Simulation summary

HSE06 on r²SCAN geometries gives an O atom (bonded to 1 In, 2 Ga and 1 Zn; 3.77 Å from the defect) at an O vacancy holding two H (charge 0; as two H on metals; the missing O was bonded to 3 Ga; nearest metals Ga at 1.6 Å, Ga at 2.1 Å, Ga at 2.8 Å, Ga at 2.9 Å and Zn at 3.3 Å) in a-InGaZnO4 (cooling rate 3 K/ps) (remark: such values missed their lab check; a learned potential made the glass; includes a lasting rearrangement of the glass) a NQCC C_Q for ¹⁷O of -2.52 MHz. HSE06 hybrid DFT predicts that an Al atom (bonded to 4 O at 1.82 to 2.01 Å and 1 As at 2.50 Å; 1.3 Å into the amorphous Al2O3 from the interface) in a stack of Al2O3 on arsenic-terminated (001) In0.5Ga0.5As (remark: one small model of the interface; the alloy is an ordered stand-in) has a ground-state IAO charge of Al of 1.13 e.